DFT results

compound; space group; system; theory; remark; formation energy [eV]
Cu5Mg; R32; neutral V_{Cu} (next to 10 Cu and 2 Mg), magnesium-rich, 24 atoms/cell; N12; doubtful: it includes the strain energy of another functional's geometry; 1.2
Ni7Al; Fm-3m; neutral Ni vacancy (next to 12 Ni), 32-atom cell, Al-rich; PET-OMat-S (machine-learned potential); -; 1.6
AgAl3Ba; I4mm; neutral V_{Al} (4-fold site), relative to the pure elements, supercell of 25 atoms; HSE06; doubtful: it includes the strain energy of another functional's geometry; 0.9
Pt5Se9Te; P3m1; neutral Te_{i}, relative to the pure elements, supercell of 45 atoms; r²SCAN+D3(BJ); -; 1.9
TiW7; Im-3m; neutral W vacancy (next to 8 W), 32-atom cell, W-rich; LAK; doubtful: it includes the strain energy of another functional's geometry; 4.4
Ga3In4Sb7; R3; neutral V_{Sb} (site 1 of 3), relative to the pure elements, supercell of 28 atoms; PBEsol; -; 2.4
S3Sn2Te; P1; neutral V_{S} (site 2 of 6), relative to the pure elements, supercell of 24 atoms; MACE-MPA-0 (machine-learned potential); doubtful: it includes the strain energy of another functional's geometry; 1.3
Fe2NbPd9; P4/mmm; neutral B_{i}, relative to the pure elements, supercell of 48 atoms; PET-OMat-S (machine-learned potential); not the ground state; 0.2
Ta5BGe3; P63/mcm; neutral C interstitial, 36-atom cell, from the pure elements; r²SCAN+rVV10+SOC; doubtful: it includes the strain energy of another functional's geometry; 2.6
Hf2Ta2S5Se3; P3m1; neutral Se vacancy (site 1 of 3), 36-atom cell, from the pure elements; r²SCAN+D3(BJ); doubtful: the cell's symmetry or starting geometry may have kept it from a lower structure; 3.8
CuPd3Y4; Pmm2; neutral Pd_{Cu}, relative to the pure elements, supercell of 32 atoms; r²SCAN+SOC; -; -1.4
Sr2MgS3; P-3m1; neutral Mg vacancy, 24-atom cell, from the pure elements; vdW-DF2; doubtful: it includes the strain energy of another functional's geometry; 5.5
GeMo2Si7W2; Cm; neutral V_{Mo}, relative to the pure elements, supercell of 36 atoms; HSE06; doubtful: it includes the strain energy of another functional's geometry; 3.9
AgAlAu2; P4/mmm; neutral V_{Ag}, relative to the pure elements, supercell of 32 atoms; PBEsol; -; 0.8
GaAl2As2Sb; Imm2; neutral As vacancy, 30-atom cell, from the pure elements; MS-B86bl; doubtful: it includes the strain energy of another functional's geometry; 3.8
In3N2P; R3; neutral N_{P} (site 2 of 2), relative to the pure elements, supercell of 24 atoms; PBEsol; -; -0.2